formula; symmetry; case; functional; atomic volume [Å3/atom]
Al2PdNiMg4; #164; (2,2) superlattice; hybrid DFT (HSE06); 17.4